First-principles data

Within PBEsol, the band of the Si-O stretch of OH bonded to Si (mixed with the bend of OH bonded to Si; motion of the slab's own bonds; 2 modes per cell) at the reacting site after the step O-Mo(NMe2)3* → O-MoH(NMe2)2* + MeN=CH2 (earlier: Mo(NMe2)4 binds at O-H and loses NMe2 as HNMe2) on alpha-cristobalite SiO2 (101) surface carrying 4.9 × 10¹⁴ single silanols/cm² (cell area 1.6 nm²) (remark: such values missed their lab check in r2SCAN+rVV10; the product may have lower forms) is found to have an intensity-weighted mean harmonic frequency of 896 cm^-1.
Within r2SCAN+rVV10, a gain peak (mostly the Si-H stretch of SiH3 bonded to O; the 3rd highest in wavenumber of 3 such) in the infrared difference spectrum (after less before, reacting groups only, field normal to the surface, 20 cm-1 line width) of the step O-H* + SiH3(NiPr2) → O-SiH3* + HNiPr2 on amorphous InGaZnO4 with a surface OH density of 6.9 nm⁻² (cell area 1.2 nm²) (remark: such values missed their lab check in r2SCAN+rVV10; one small patch, and a learned potential made the glass; the product may have lower forms) is found to have a ν̃_harm of 2123 cm^-1.